{"compound": "gas-phase dissociative electron attachment e⁻ + 4-MeOC6H4NH2 → C7H8NO (SMILES COc1ccc([NH])cc1) + H⁻", "system": "parent molecule: 4-methoxyaniline", "method": "ωB97M-V//ωB97X-D3(BJ)", "remark": "not checked against measurements", "thermochemical threshold energy at 0 K [eV]": 2.97}
{"compound": "gas-phase abstraction Ru(CH2CHCHCH2)(PhEt) + OH → Ru(cyclo[C(CHCH3)CHCHCHCHCH])(CH2CHCHCH2) + H2O", "system": "PhEt: ethylbenzene", "method": "ωB97M-V//ωB97X-D3(BJ)", "remark": "this method missed its lab check on activation energies", "activation enthalpy at 298 K (from separated reactants, doublet path) [kJ/mol]": -54.4}
{"compound": "CaGa2Al2", "space_group": "I4/mmm, No. 139", "system": "structure optimized with r2SCAN", "method": "DFT-PBEsol", "ballistic conductance per area (across the (001) plane) [×10¹⁵ S/m²]": 0.297, "ballistic conductance per area (across the (100) plane) [×10¹⁵ S/m²]": 0.500, "ballistic conductance per area (across the (110) plane) [×10¹⁵ S/m²]": 0.506, "ballistic conductance per area (across the (101) plane) [×10¹⁵ S/m²]": 0.473, "ballistic conductance per area (across the (111) plane) [×10¹⁵ S/m²]": 0.494}
{"compound": "polar Pca2₁ orthorhombic ZrO2", "system": "(111)-oriented layer strained biaxially by +3%, whole-crystal polarization flip in which oxygen goes through the planes of metal atoms, by way of Pbcm", "method": "HSE06 on r²SCAN+rVV10 geometries", "remark": "not checked against measurements", "switching barrier [meV per formula unit]": 196.5}